Calculated properties

| Compound | Space group | Case | Method | Remark | Result |
|---|---|---|---|---|---|
| wurtzite GaN | P6<sub>3</sub>mc | N antisite on the Ga site, charge -2, spin 1, about C1 symmetry, nucleus: N with 1 N at 1.27 Å and 2 Ga at 1.91 to 1.92 Å, 1.27 Å from the atom with the most spin | PBEsol on HSE06 geometries | the state is in doubt; the ground state is unsure | a<sub>iso</sub>(¹⁴N) 5.37 MHz; ¹⁴N dipolar HFCC A<sub>dip</sub> (A∥ = A<sub>iso</sub> + 2A_dip) 7.77 MHz; C<sub>Q</sub>(¹⁴N) -1.64 MHz; atomic spin population (Voronoi partitioning) 0.530 electrons |
| wurtzite AlN | - | B-Ca pair (B<sub>Al</sub>–Ca<sub>Al</sub>), charge +1, spin 1, about C1 symmetry, nucleus: N with 3 Al at 1.88 to 1.95 Å and 1 Ca at 2.92 Å, with the most spin | HSE06 | - | a<sub>iso</sub>(¹⁴N) 13.2 MHz; ¹⁴N dipolar HFCC A<sub>dip</sub> (A∥ = A<sub>iso</sub> + 2A_dip) 18.3 MHz; C<sub>Q</sub>(¹⁴N) 5.46 MHz; asymmetry parameter of the electric-field-gradient (EFG) tensor 0.09; atomic spin population (Voronoi partitioning) 0.825 electrons; integrated s spin density inside the atomic PAW sphere 0.020 electrons |
| h-BN | P63/mmc | C on B's site next to Si on B's site, at the measured lattice, charge +1, spin 1/2, about C1 symmetry, nucleus: N with 2 B at 1.41 to 1.44 Å and 1 Si at 1.68 Å, 1.68 Å from the atom with the most spin | r2SCAN on HSE06 geometries | in a test radical the isotropic part was over 25% off the all-electron value | a<sub>iso</sub>(¹⁴N) 18.4 MHz; ¹⁴N dipolar HFCC A<sub>dip</sub> (A∥ = A<sub>iso</sub> + 2A_dip) 3.74 MHz |
| theta-Al2O3 | C2/m | N on O's site next to N on O's site, charge +1, spin 1/2, on the O site with 3 Al at a mean 1.79 Å and the O site with 3 Al at a mean 1.79 Å, about C2h symmetry, nucleus: N with 1 N at 1.39 Å and 3 Al at 1.99 to 2.04 Å, part of the defect and with the most spin, mean of 2 alike | DD-PBE0 on HSE06 geometries | this charge is never the stable one | a<sub>iso</sub>(¹⁴N) 12.1 MHz; ¹⁴N dipolar HFCC A<sub>dip</sub> (A∥ = A<sub>iso</sub> + 2A_dip) 21.8 MHz; C<sub>Q</sub>(¹⁴N) -4.72 MHz; atomic spin population (Voronoi partitioning) 0.402 electrons |
| sinoite (N<sub>2</sub>OSi<sub>2</sub>) | - | Ni replacing Si, charge -1, spin 3/2, about C1 symmetry, nucleus: N with 2 Si at 1.68 Å and 1 Ni at 1.87 Å, 1.87 Å from the atom with the most spin | r2SCAN on HSE06 geometries | in a test radical the isotropic part was over 25% off the all-electron value | a<sub>iso</sub>(¹⁴N) 11.9 MHz; ¹⁴N dipolar HFCC A<sub>dip</sub> (A∥ = A<sub>iso</sub> + 2A_dip) 2.18 MHz |
| cubic O<sub>3</sub>Y<sub>2</sub> | - | N-N pair (N<sub>O</sub>–N<sub>O</sub>), charge +2, spin 1, about C2 symmetry, nucleus: N with 1 N at 1.27 Å and 3 Y at 2.36 to 2.58 Å, part of the defect and with the most spin, mean of 2 alike | DD-PBE0 on HSE06 geometries | - | a<sub>iso</sub>(¹⁴N) 10.8 MHz; ¹⁴N dipolar HFCC A<sub>dip</sub> (A∥ = A<sub>iso</sub> + 2A_dip) -11.1 MHz; C<sub>Q</sub>(¹⁴N) 0.78 MHz; atomic spin population (Voronoi partitioning) 0.862 electrons |
| beta-N<sub>4</sub>Si<sub>3</sub> | - | Se replacing N, charge +2, spin 1/2, on the N site with 3 Si at a mean 1.73 Å, about C3h symmetry, nucleus: N with 3 Si at 1.73 Å, 5.76 Å from the atom with the most spin, mean of 2 alike | PBEsol on HSE06 geometries | - | a<sub>iso</sub>(¹⁴N) 0.61 MHz; ¹⁴N dipolar HFCC A<sub>dip</sub> (A∥ = A<sub>iso</sub> + 2A_dip) 0.97 MHz; C<sub>Q</sub>(¹⁴N) -1.89 MHz; atomic spin population (Voronoi partitioning) 0.018 electrons |
| bixbyite In<sub>2</sub>O<sub>3</sub> | - | N-Sn pair (N<sub>O</sub>–Sn<sub>In</sub>), charge +1, spin 1/2, on the In site with 6 O at a mean 2.18 Å, about C1 symmetry, nucleus: N with 1 Sn at 2.12 Å and 3 In at 2.17 to 2.51 Å, part of the defect and with the most spin | PBEsol on HSE06 geometries | - | a<sub>iso</sub>(¹⁴N) 19.9 MHz; ¹⁴N dipolar HFCC A<sub>dip</sub> (A∥ = A<sub>iso</sub> + 2A_dip) 31.2 MHz; C<sub>Q</sub>(¹⁴N) 4.09 MHz; atomic spin population (Voronoi partitioning) 0.710 electrons |